DFT (r2SCAN) run on NaHF2 [R-3m] finished: unit cell dimension a = 3.426 Å, lattice constant c = 13.71 Å, volumetric mass density = 2.216 g/cm³, mean nearest-neighbor separation = 1.423 Å, mean bond length at the Na site for 6-fold coordination = 2.288 Å; vs experiment: a = 3.468, c = 13.76 Å (CsCl2I type, 298 K), density = 2.14 g/cm³